First-principles data

amorphous In-Zn mixed oxide with a molar In-to-Zn ratio of 2:1, In atom (bonded to 6 O at 2.12 to 2.33 Å), defect-free, quenched sample 5; DFT (r2SCAN) (remark: such values missed their lab check, which had only other elements; a learned potential made the glass); QCC C_Q for In-115: -158 MHz; EFG asymmetry parameter η: 0.54
amorphous In-Zn oxide (In:Zn = 1:5), O atom (of a hydroxyl; neighbours Zn at 2.01 Å (which has 4 O), Zn at 2.09 Å (4 O), In at 2.24 Å (5 O); H at 0.988 Å; 0.99 Å from the defect) at two interstitial H from a split H2 (charge 0; as one H on metal and a hydroxyl; the metals nearest to either H are Zn at 1.6 Å, Zn at 2.4 Å, Zn at 2.5 Å, In at 2.6 Å and In at 2.7 Å); DFT (r2SCAN) (remark: not checked against measurements; a learned potential made the glass; includes a lasting rearrangement of the glass; with the core hole its sign may differ); O 1s XPS binding energy shift (initial-state approximation) referenced to the mean of all O sites in the defect-free film: 0.89 eV; initial-state contribution to the O 1s binding energy shift, referenced to the same atom with no defect present: 1.64 eV
aqueous-phase reaction of GeH$_3$-OH with water that breaks the Ge–O bond, 3 further explicit waters, in pure water, associative path; LC-ωPBE-D3(BJ)/SMD//B3LYP-D4 (remark: this method missed its lab check); ΔG‡(25 °C, largest rise from reactants or any earlier minimum): 98.3 kJ mol⁻¹; base-10 logarithm of the per-bond Eyring rate (s⁻¹) in neat water at 25 °C: -4.4
HfO$_2$($\bar{1}$11) (monoclinic, clean surface), surface Hf atom (bonded to 6 O, and to O of the adsorbate; 1.1 Å below the adsorbate-free surface's top heavy atom; one of 3 alike) beside the adsorbed product of the step Ti(OiPr)4 → Ti(OiPr)3* + OiPr*, coverage 0.76 per nm²; PBEsol ΔSCF on r2SCAN+rVV10 geometries (remark: its lab check passed, but had no case like this; its calibration, in a metal, may not carry over; the product may have lower forms; less sure for a transition metal in a compound); Hf 4f7/2 BE (vs. E$_{vac}$ of the adsorbate-free surface, one-point calibration to experiment): 21.20 eV
bare Ni(111), ordered monolayer of the carboxylic acid C11H5F17O2 (R-COOH → RCOO* + ½ H2, R = 1H,1H,2H,2H-perfluorodecyl), 2.75 molecules per nm², 1 per cell; rev-vdW-DF2 (remark: this kind of calculation missed its lab check); d$_{SAM}$ (top uncoated-surface atom to top adsorbate atom, excl. H): 13.2 Å
C_Si near the 4H-SiC(1$\bar{1}$00)/SiO$_2$ interface, 1.3 Å into the 4H-SiC from interface 2, at a site bonded to 3 C + 1 O, Fermi level at the VBM of 4H-SiC, against graphite and Si; HISS (remark: one site in one model; not checked against measurements); formation energy, charge state +1: 4.93 eV; formation energy, charge state 0: 5.00 eV; formation energy, charge state -1: 9.37 eV; formation energy, charge state -2: 13.43 eV
Si, substitutional gold complexed with substitutional bismuth (Au$_\text{Si}$–Bi$_\text{Si}$), charge -1, spin 1/2, about C1 symmetry, nucleus: Bi with 3 Si at 2.62 Å and 1 Au at 2.78 Å, part of the defect, 3.81 Å from the atom with the most spin; PBEsol on HSE06 geometries (remark: the isotropic part lacks core polarization); isotropic hyperfine constant a$_{iso}$ of bismuth-209: -98.6 MHz; b for ²⁰⁹Bi (A∥ = a + 2b): -4.63 MHz
N$_2$H$_4$* on dmbd-precovered Ru(10$\bar{1}$5) (1.2 dmbd/nm²), 1.69 nm² cell, dmbd: 2,3-dimethylbutadiene; rev-vdW-DF2 (remark: this method missed its lab check on clean surfaces); chemisorption or physisorption energy (negative if bound): -1.87 eV
reaction Co(EtCp)2* + H* → Co(EtCp)* + EtCpH* on Co/Si-terminated CoSi2(110), EtCpH: 1-ethylcyclopentadiene; optB88-vdW//rev-vdW-DF2 (remark: this method puts whole depositions too far uphill); energy of reaction with all species adsorbed separately: -1.77 eV
gas-phase oxidative addition Cu(hfac) + HCl → CuH(hfac)Cl, hfac: hexafluoroacetylacetonate; ωB97X-D3(BJ); Hirshfeld atomic charge on copper in reactant 1: 0.47 e; bond distance d(Cl–H) (reactant 2, reacting bond): 1.28 Å; Cl–H Mayer bond order in the second reactant (reacting bond): 0.99; charge on the chlorine centre in the second reactant by Hirshfeld partitioning: -0.13 e
reaction H2* → 2 H* on Si-terminated TaSi2(10-12) precovered with 15.7 H per nm², 1.53 nm² cell; harmonic transition-state theory on optB88-vdW//rev-vdW-DF2 (remark: the same calculation in rev-vdW-DF2 missed its lab check on clean surfaces' barriers; the layer has a lower arrangement that the search missed; the surface itself rearranges; counts from the reactant's rearranged layer; the search may have missed a lower arrangement of the layer; DFT didn't follow the whole path); log10 γ (reaction probability per gas-phase collision with the surface, no blocking by the layer, 300 °C): -11.1
AlN, zirconium-for-aluminum substitution (Zr$_\text{Al}$), charge -1, 2 unpaired electrons, no free-carrier scattering, 1e20 defects/cm³, averaged over directions; r2SCAN + T-matrix and Boltzmann transport (remark: this method missed its lab check on dopants that give free carriers; the defect's scattering is probably a little low; leaves out scattering by the defect's spin or reorientation); relative reduction in κ$_{ph}$ (300 K): 67 %; increase in inverse thermal conductivity at 300 K: 5.8 m K/kW
V_O with 2 added H near the a-Al$_2$O$_3$/a-SiO$_2$ interface, 1.7 Å into the amorphous SiO2 from interface 1; DFT (r2SCAN) (remark: one site in one model; shallow levels aren't counted; the passivant doesn't stay bonded at the defect; includes a wider rearrangement of the stack); most stable defect charge state with the Fermi energy at the amorphous Al$_2$O$_3$ valence-band edge: 4 e; q(E$_F$ = E$_{CBM}$), a-Al$_2$O$_3$: 0.00 e
Si-Si bond rupture of SiH(OH)-Si under attack by water (with help from NH$_3$) in aqueous solution, on an edge of a ten-atom cage of silicon with H caps, as on a (100) face (cluster model), 3 further explicit waters, etchant at 1 mol/L, direct path with no adduct; r2SCAN-D4/SMD//B3LYP-D4 (remark: this method missed its lab check); ΔG‡(25 °C, largest rise from reactants or any earlier minimum): 36.1 kJ mol⁻¹; log10 k (Eyring, per bond, k in s⁻¹, 25 °C, 1 M etchant): 6.5
amorphous In-Ga-Zn oxide (In:Ga:Zn = 3:2:1), O atom (bonded to 1 In and 2 Ga; 3.19 Å from the defect) at an O vacancy holding one H (charge -1; as H on metal; the missing O was bonded to 2 In and 2 Ga; nearest metals Ga at 1.6 Å, In at 2.1 Å, Ga at 2.2 Å, In at 2.8 Å and Zn at 3.4 Å); HSE06 on r2SCAN geometries (remark: such values missed their lab check; a learned potential made the glass; it may ionize in a larger cell; metals trap two of the electrons, and in HSE06 such forms are almost never as stable as charge +1); ¹⁷O quadrupole coupling constant (C_Q): 4.61 MHz
a-SiO$_2$ slab carrying 1.4 free OH per nm² of surface, etch step (*O)2SiF2 + H2O(g) → (*O)SiF2(OH) + *OH (H2O breaking the Si-O back bond; once the site has reacted with 1 HF), at the Si that starts bonded to F at 1.58, F at 1.58, O at 1.59 and O at 1.61 Å, whose 1.61 Å bond breaks, 1.45 nm² cell; HSE06-D3(BJ)//r2SCAN+rVV10 (remark: one patch of a glass that a learned potential made; one site of one small amorphous model; the surface is metastable, as it has a lower form); calculated HOMO–LUMO gap of the thin slab before the step, including surface states: 7.12 eV; slab valence band maximum (VBM) including surface states, relative to vacuum, before reaction: -9.14 eV; pre-reaction lowest unoccupied energy level of the slab with respect to vacuum: -2.01 eV; calculated thin-slab energy gap at the reaction saddle point, taking surface states into account: 7.00 eV; calculated thin-slab band gap including surface states with the products adsorbed: 7.08 eV
(100) surface of β-ZrF$_4$, ligand transfer F* + B(CH3)3 → CH3* + BF(CH3)2, which hands CH3 to a top Zr atom (originally bonded to 6 F), 1.54 nm² cell; r2SCAN+rVV10 (remark: this method missed its lab check on barriers; a lower path may exist); intrinsic activation energy (relative to the adsorbed reactant): 0.44 eV; transition-state energy relative to the separated reactants: 0.10 eV; reverse barrier from the adsorbed products: 0.21 eV; overall activation energy with desorption included, taken as the largest climb from any state to a later one: 1.11 eV
H$_2$PO$_4$⁻ attack on a Si(CH$_3$)$_2$(NH$_2$)-NHSiH$_3$ cluster representing SiCN with Si–N bond rupture in aqueous medium, 3 further explicit waters, etchant at 1 mol/L, associative path; ωB97M-V/SMD//B3LYP-D4 (remark: this method missed its lab check; ωB97M-V's Si-N barriers are far below those from measured etch rates); ΔG‡(25 °C, largest rise from reactants or any earlier minimum): 40.3 kJ mol⁻¹; log10 k (Eyring, per bond, k in s⁻¹, 25 °C, 1 M etchant): 5.7; log10 k$_{Eyring}$ (second order, per bond, k in L mol⁻¹ s⁻¹, dilute limit, 25 °C): 5.7
the reaction MoCl4* → MoCl3* + Cl* on Mo(321) precovered with 16.2 B per nm², 1.11 nm² cell; optB88-vdW//rev-vdW-DF2 (remark: the same calculation in rev-vdW-DF2 missed its lab check on clean surfaces' barriers; the search may have missed a lower arrangement of the layer); E$_{TS}$ relative to the gas-phase reactant: -3.63 eV; TS energy shift, covered minus clean surface, gas-referenced: 2.20 eV
amorphous In-Zn oxide (In:Zn = 1:1), O atom (neighbours Zn at 2.02 Å (which has 5 O), In at 2.17 Å (5 O), In at 2.18 Å (5 O), Zn at 2.29 Å (4 O); 2.66 Å from the defect) at an O vacancy (charge 0; the missing O was bonded to 2 In and 2 Zn; nearest metals In at 1.7 Å, In at 2.0 Å, Zn at 2.1 Å, Zn at 2.5 Å and In at 3.6 Å); r2SCAN with half a core hole (remark: such values missed their lab check; a learned potential made the glass); O K-edge XAS onset shift vs. the same atom in the defect-free structure: -0.16 eV; shift of the intensity-weighted mean energy of the O K-edge absorption vs. the same atom with the defect absent: -0.31 eV
monoclinic Ga$_2$O$_3$, nitrogen-for-oxygen substitution complexed with a zinc-for-gallium substitution (N$_\text{O}$–Zn$_\text{Ga}$), in its lowest form at each charge; DFT (r2SCAN) (remark: the pair may not be bound; not checked against measurements); relaxation volume ΔV$_{rel}$ of the -1 charge state, Fermi energy at the valence band edge: 5.8 Å³; relaxation volume at charge -1, Fermi level at the bottom of the conduction band: -1.4 Å³
formation of SiH$_3$* and HBr* from SiH$_4$* and Br* on Si-terminated MoSi$_2$(10$\bar{1}$1) (hexagonal phase); harmonic transition-state theory on rev-vdW-DF2 (remark: this method missed its lab check on barriers; the surface itself rearranges); log10 of the forward rate constant in s⁻¹ at 200 °C, per site at unit coverages: -5.7; log10 of the forward rate constant in s⁻¹ at 300 °C, per site at unit coverages: -2.6; log10 of the forward rate constant in s⁻¹ at 400 °C, per site at unit coverages: -0.5
surface-fluorinated rutile TiO$_2$(110) with F coverages of 5.2 nm⁻² (terminal) and 5.2 nm⁻² (bridging), etch step *TiF + *O + HF(g) + H2O(g) → *TiF-F + *O-H + H2O(g) (HF splitting its H-F bond over TiF and O, with H2O as the proton's relay), 1.15 nm² cell; RPBE//r2SCAN+rVV10 (remark: not checked against measurements; sensitive to the slab's thickness; the surface is metastable, as it has a lower form); coadsorption energy of the two molecules before reaction (negative = bound): -0.20 eV; ΔE$_r$ from isolated reactants to desorbed products: 0.97 eV
amorphous In-Ga mixed oxide with a molar In-to-Ga ratio of 1:1, O atom (neighbours Ga at 1.93 Å (which has 3 O), Ga at 1.93 Å (6 O), In at 2.19 Å (6 O); 3.29 Å from the defect) at an O vacancy with one H 3.2 Å away (charge -1; as H on metal; the missing O was bonded to 3 In and 1 Ga; the metals nearest to the vacant site are Ga at 1.7 Å, In at 1.8 Å, In at 2.5 Å, Ga at 3.6 Å and Ga at 3.7 Å); r2SCAN ΔSCF (remark: not checked against measurements; a learned potential made the glass; metals trap two of the electrons, and in HSE06 such forms are almost never as stable as charge +1; without the cell's charged background, about 0.2 eV higher per unit of positive charge); O 1s XPS binding energy shift vs. the mean over O atoms in the defect-free film: -0.65 eV
As dangling-bond site (back-bonded to one As, one Ga and one In) with the As replaced by Se, near the Al$_2$O$_3$/As-terminated In$_{0.5}$Ga$_{0.5}$As(001) interface, 1.3 Å into the In0.5Ga0.5As from interface 2, the lower As-terminated (001) face of In0.5Ga0.5As against Al2O3; hybrid DFT (HSE06) (remark: one site in one model); total spin magnetic moment (q = 0): 0.00 Bohr magnetons; d$_{min}$ of the Se atom (bond to As, q = 0): 2.464 Å; IAO-based partial atomic charge on Se at total charge 0: -0.08 e
FeF3(01-12) at its fivefold site, reaction Fe* + F* + CH4(g) → Fe(CH3)* + HF(g) at a top Fe atom (originally bonded to 5 F), 1.33 nm² cell; RPBE//r2SCAN+rVV10 (remark: not checked against measurements; its electronic state is in doubt); ΔE of ligand uptake: 1.38 eV
Ge, substitutional bismuth complexed with substitutional carbon (Bi$_\text{Ge}$–C$_\text{Ge}$), in its lowest form at each charge; DFT (r2SCAN); lowest principal value of the elastic dipole tensor for q = -1, E$_F$ = E$_{VBM}$ (positive = expansive): -5.6 eV; intermediate principal double-force moment of the defect (elastic dipole, positive = expansive), charge -1, Fermi level at the top of the valence band: -5.6 eV; highest elastic dipole principal value for the defect with charge -1, Fermi level at the top of the valence band (expansion positive): 8.2 eV
Mg_W at the (114)[1$\bar{1}$0] symmetric tilt grain boundary in C11b WSi$_2$, most stable site, one solute atom per 0.82 nm²; DFT (r2SCAN); d$_{min}$(Mg-Si) at the Mg solute: 2.57 Å; d$_{min}$(Mg-W) at the Mg solute: 2.94 Å; Mg solute charge from Bader analysis: 1.62 e; volume of the Voronoi polyhedron around the Mg solute: 15.2 Å³
monoclinic Al$_7$BN$_8$ (space group No. 8), beryllium-for-aluminum substitution (Be$_\text{Al}$), an ordered alloy, on the 4b site with 4 N neighbours at a mean 1.90 Å; DFT (r2SCAN); number of singly occupied orbitals in the +2 charge state: 1; number of singly occupied orbitals in the +1 charge state: 0.0; number of singly occupied orbitals in the -1 charge state: 0.0; Be site-projected magnetic moment inside the PAW augmentation sphere, defect charge +2: 0.02 Bohr magnetons
gaseous InMe(NCO), name: (isocyanato)(methyl)indium; binary-encounter-Bethe (BEB) theory on G0W0 levels//ωB97X-D3(BJ) (remark: not checked against measurements); 10 eV total electron ionisation (EI) cross-section: 0.218 Å²; 12 eV total electron ionisation (EI) cross-section: 0.758 Å²; 15 eV total electron ionisation (EI) cross-section: 1.88 Å²; 20 eV total electron ionisation (EI) cross-section: 4.43 Å²; 30 eV total electron ionisation (EI) cross-section: 8.08 Å²; 50 eV total electron ionisation (EI) cross-section: 11.5 Å²
GaN, arsenic-for-nitrogen substitution complexed with hydrogen at an interstitial site (As$_\text{N}$–H$_\text{i}$), charge 0, spin 1/2, about Cs symmetry, nucleus: N with 4 Ga at 1.93 to 1.95 Å, 4.75 Å from the atom with the most spin, mean of 2 alike; hybrid DFT (HSE06) (remark: this charge is never the stable one); ¹⁴N Fermi contact hyperfine constant: 5.19 MHz; dipolar hyperfine coupling T of ¹⁴N (A∥ = A$_{iso}$ + 2T): 0.39 MHz; quadrupolar coupling constant C$_Q$ for nitrogen-14: -0.38 MHz; EFG asymmetry parameter η: 0.66; Voronoi spin population of the atom: 0.009 electrons; integrated s spin density inside the atomic PAW sphere: 0.002 electrons
the aqueous equilibrium [V(H2O)6]³⁺ + HPO4²⁻ ⇌ [V(H2PO4)(OH)(H2O)4]⁺ + H2O, ligand, in any protonation state: phosphate; ωB97M-V/C-PCM//B3LYP-D4 with no outer waters (remark: the same calculation in ωB97M-V/SMD missed its lab check); log10 of the association constant at 25 °C: 44.3